Simulation summary

We ran PBEsol on HSE06 geometries on a Cr-on-Si substitution in 3C-SiC (3C polytype, charge +1, spin 1/2, about D2d symmetry, nucleus: Si with 4 C at 1.88 to 1.92 Å, 3.09 Å from the atom with the most spin, mean of 4 alike) (remark: the isotropic part lacks core polarization) and found that its isotropic hyperfine constant a(²⁹Si) is -4.58 MHz and its axial component b of the ²⁹Si hyperfine tensor (A∥ = a + 2b) is 0.52 MHz.